formula	space group	system	functional	remark	result
hydroxylated (-111) surface of monoclinic ZrO$_2$ with 4.5 bridging OH groups per nm²	-	C atom (bonded to H, 2 C and Ru, and to Zr of the surface) of intact adsorbed Ru(EtCp)2, surface coverage 0.75 nm⁻²	r²SCAN on r²SCAN+rVV10 geometries	-	Bader charge of C (ground state) -0.26 e; Bader charge of C (with the core hole, counting its charge) -1.28 e; adsorbate's gain of Bader electrons with the core hole (which overstates the charge transfer) 0.09
4H-SiC	-	Ag$_{\mathrm{Si}}$, 4H polytype, charge 0, spin 3/2, on the hexagonal site of Si, about C3v symmetry, nucleus: Si with 4 C at 1.84 to 1.89 Å, 3.11 Å from the atom with the most spin, mean of 6 alike	PBEsol on HSE06 geometries	the isotropic part lacks core polarization	isotropic ²⁹Si hyperfine coupling a 3.03 MHz; axial ²⁹Si hyperfine coupling b (A∥ = a + 2b) -0.33 MHz
trigonal Al3 Cu2	P-3m1, no. 164	freestanding 2.99 nm thick membrane with (0001) surface orientation, made, 30 atomic layers thick, Al surface and Cu subsurface layers on each side, 0.95 Å apart before relaxation	RPBE on rescaled r²SCAN geometries	this method missed its lab check on elements' work functions; run without spin, though it may be magnetic	work function 4.26 eV
amorphous gallium-zinc oxide (5:1 Ga:Zn)	-	O atom (bonded to 3 Ga; 3.05 Å from the defect) at an O vacancy with one H 4.0 Å away (charge +1; as H on metal; the missing O was bonded to 3 Ga; the metals nearest to the vacant site are Ga at 1.7 Å, Ga at 2.1 Å, Ga at 2.4 Å, Ga at 3.0 Å and Ga at 3.4 Å)	HSE06 on r²SCAN geometries	such values missed their lab check; a learned potential made the glass; includes a lasting rearrangement of the glass	quadrupole coupling C_Q of ¹⁷O 6.53 MHz
Al(CH3)2Cl adsorbed on Al-terminated RuAl(100) precovered with 1.9 chd per nm²	-	1.61 nm² cell, chd: 1,3-cyclohexadiene	r²SCAN+rVV10//rev-vdW-DF2	the same calculation in rev-vdW-DF2 missed its lab check on clean surfaces	adsorption energy (negative if bound) -2.04 eV
Al1 N1	-	B$_{\mathrm{Al}}$–Ca$_{\mathrm{Al}}$, charge +1, spin 1, about C1 symmetry, nucleus: Ca with 5 N at 2.18 to 2.92 Å, part of the defect, 2.92 Å from the atom with the most spin	DFT-HSE06	the isotropic part lacks core polarization	principal ⁴³Ca hyperfine value (smallest in size) -5.32 MHz; principal ⁴³Ca hyperfine value (middle in size) -5.69 MHz; principal ⁴³Ca hyperfine value (largest in size) -15.6 MHz
SiMe3(OH) adsorbed on bare monoclinic HfO2(-111)	-	undissociated, 0.76 molecules/nm²	rev-vdW-DF2//r²SCAN+rVV10	not checked against measurements; at best metastable, as a reacted form is lower in r2SCAN+rVV10	adsorption energy (negative if bound) -1.42 eV
clean (010) surface of β-Ga$_2$O$_3$	-	C atom (bonded to 3 H and O) of intact adsorbed MeOH, surface coverage 0.73 nm⁻²	r²SCAN ΔSCF on r²SCAN+rVV10 geometries	not checked against measurements; the surface is metastable, as it has a lower form	core-level C 1s binding-energy shift (relative to C bonded to 3 H and O in gaseous MeOH) 0.12 eV; initial-state part of the C 1s shift (relative to C bonded to 3 H and O in gaseous MeOH) 1.43 eV; final-state (screening) part of the C 1s shift (relative to C bonded to 3 H and O in gaseous MeOH) -1.31 eV
luzonite Ga$_3$AlAs$_4$	-	Pb$_{\mathrm{Al}}$, ordered alloy	DFT-HSE06	spin-orbit coupling matters here, and is left out; this method missed its lab check	transition level above valence band (+1/0) 1.46 eV; transition level below conduction band (+1/0) 0.21 eV
OH on Rh(111) with 1.3 hfac nm⁻² preadsorbed	-	1.57 nm² cell, hfac: hexafluoroacetylacetonate	RPBE//rev-vdW-DF2	the same calculation in rev-vdW-DF2 missed its lab check on clean surfaces	formation energy (against H2O(g) and H2(g)) 0.42 eV
aqueous-phase silicon–oxygen bond scission by H$_3$PO$_4$ with H$_3$O⁺ participation in silicon oxynitride modeled as the Si(NH$_2$)$_2$(OH)-OSiH$_3$ cluster	-	reactants plus 3 explicit H2O, preformed etchant complex conc. 1 M, associative mechanism	LC-ωPBE-D3(BJ)/SMD//B3LYP-D4	this method missed its lab check; the change with temperature is unreliable; probably overstates the barrier, as another protonated group would leave first	log10 of the Eyring rate per bond in s⁻¹ (80 °C, 1 mol/L of preassociated etchant) 5.6; log10 of the Eyring rate per bond in s⁻¹ (160 °C, 1 mol/L of preassociated etchant) 6.7
hexagonal Hf	P6$_3$/mmc, no. 194	substitutional Mo solute on the Hf site at the (0001) deformation fault (I2)	DFT-r2SCAN	-	distance from Mo to its nearest atom (on the site nearest the fault plane) 3.076 Å; distance from Mo to its nearest atom (far from the fault) 2.879 Å; relaxation volume (far from the fault) -6.9 Å³
2H-MoTe2 (P63/mmc) with O on 2.08% of the Te sites (5.4×10²⁰ cm⁻³)	-	bulk layered crystal, periodic array of neutral dopants, at the undoped r2SCAN+rVV10 lattice, no spin-orbit coupling	r²SCAN on r²SCAN+rVV10 geometries	not checked against measurements	shift of the valence band edge on doping (aligned at the host's cores) 0.064 eV; spectral weight kept by the valence band edge 91 %; share of the valence band edge on O 1.7 %; shift of the conduction band edge on doping (aligned at the host's cores) 0.014 eV; spectral weight kept by the conduction band edge 56 %; share of the conduction band edge on O 0.1 %
second intermediate in the aqueous cleavage of the Si-O bond of Si(OH)3-OHf(OH)3 (a cluster model of a silicate of Hf) by H3PO4	-	3 further explicit waters, etchant at 1 mol/L, associative path; at this point: adduct	ωB97M-V/SMD//B3LYP-D4	-	Si-O Wiberg bond order (bond to the leaving group) 0.63; intrinsic atomic orbital charge on the central Si 1.89 e; intrinsic atomic orbital charge on the leaving O -0.85 e
oxygen-deficient ferroelectric o-phase HfO$_2$ (Pca2_1), uncompensated, O-site vacancy fraction 3.12%	-	epitaxially constrained to the polar phase's +2% biaxially strained (001) plane, in its own most stable orientation, Hf$_{32}$O$_{62}$ cell	DFT-r2SCAN	not checked against measurements	energy relative to the polar Pca21 film -9.3 meV per formula unit
As1 Ga1	-	As$_{\mathrm{Ga}}$–Te$_{\mathrm{As}}$, charge 0, spin 1/2, about C3v symmetry, nucleus: Te with 3 Ga at 2.63 Å, part of the defect, 3.43 Å from the atom with the most spin	r²SCAN on HSE06 geometries	the isotropic part lacks core polarization; in a test radical the isotropic part was over 25% off the all-electron value	isotropic ¹²⁵Te hyperfine coupling a -85.5 MHz; axial ¹²⁵Te hyperfine coupling b (A∥ = a + 2b) -13.0 MHz
alpha-cristobalite SiO$_2$ (101) surface carrying 4.9 × 10¹⁴ single silanols/cm²	-	band of the Hf-O stretch of O bonded to Hf and Zr (mixed with the Zr-O stretch of O bonded to Hf and Zr; one mode per cell) at the reacting site after the step Zr-O-H* + HfCl4 → Zr-O-HfCl3* + HCl (earlier: ZrCl4 binds at O-H and loses Cl as HCl, then H2O replaces the grafted group's Cl with OH, releasing HCl (three times)), supercell cross-section 1.6 nm²	r²SCAN+rVV10	the product may have lower forms	mean length of the stretching bonds 1.953 Å; Cartesian force constant between the bond's two atoms (along the bond) 17.4 eV/Å²
clean (001) surface of Si$_{0.25}$Ge$_{0.75}$, 2×1-reconstructed	-	band of the twist of SiH2 bonded to C and Si (mixed with the bend of SiH bonded to two Ge and Si; rock of CH3 bonded to Si; one mode per cell) at the reacting site after the step SiH3CH3(g) → SiH2CH3* + H* (at the two atoms of one dimer (bare Si and bare Si)), supercell cross-section 2.5 nm²	rev-vdW-DF2	the product may have lower forms	harmonic wavenumber 588 cm-1
p(2×2)-O on Ir(111) at a quarter monolayer in fcc hollows	-	band of the Ru-C stretch of CH bonded to two C and Ru (mixed with the skeletal bend at C bonded to three C and Ru; skeletal bend at CH bonded to two C and Ru; 5 modes per cell) at the reacting site after the step Ru(EtCp)2 → C14H17Ru* + H* (Ru(EtCp)2 dissociates at a C-H bond of an ethyl's CH3), supercell cross-section 1.0 nm²	r²SCAN+rVV10	such values missed their lab check in r2SCAN+rVV10; the product may have lower forms	harmonic wavenumber of the band's lowest mode 351 cm-1; harmonic wavenumber of the band's highest mode 429 cm-1
the reaction cyclo[CCHCHCHCH]* → cyclo[CCCHCHCH]* + H* on Al-terminated D023-ZrAl3(110)	-	-	harmonic transition-state theory on RPBE//rev-vdW-DF2	-	log10 of the forward rate constant in s⁻¹ (200 °C) 0.8; log10 of the forward rate constant in s⁻¹ (300 °C) 2.8; log10 of the forward rate constant in s⁻¹ (400 °C) 4.3; log10 of the backward rate constant in s⁻¹ (300 °C, per site at unit coverages) 4.9
V_Se with an added H in the near-interface region of amorphous HfO$_2$ on a WSe$_2$ monolayer	-	1.6 Å from interface 1 in monolayer WSe$_2$	r²SCAN+rVV10	one site in one model; one charge is only metastable; includes a wider rearrangement of the stack; its depth differs with its charge; the same calculation in HSE06 missed its lab check	transition level above valence band of monolayer WSe2 (-2/-3) 1.56 eV
sixfold-coordinated site on ScF$_3$(100)	-	ligand transfer F* + AlCl(CH3)2 → Cl* + AlF(CH3)2, which hands Cl to a top Sc atom (originally bonded to 6 F), 1.62 nm^2 surface supercell	RPBE//r²SCAN+rVV10	r2SCAN+rVV10 missed its lab check on barriers; a higher saddle may lie on the way; a lower path may exist	activation barrier (from the adsorbed state) 0.82 eV; transition-state energy (relative to the separated reactants) -0.07 eV; reverse barrier (from the adsorbed products) 1.18 eV; overall barrier (largest rise from any state to a later one, desorption included) 1.37 eV
CoSi$_2$(111) with Si–Co–Si trilayer termination and 8.2 N atoms nm⁻² adsorbed on the initially clean surface	-	1.10 nm^2 surface supercell	r²SCAN+rVV10	a rebuilt layer, which a real surface needn't reach	work function 4.67 eV; change in work function from the unmodified surface -0.66 eV
cubic Mg1 Se8 Zn7	F-43m, no. 216	Sr$_{\mathrm{Mg}}$, ordered alloy	DD-RSH-CAM	a charge may not be stable; a further charge may be stable	highest stable charge 2 e; lowest stable charge 0.00 e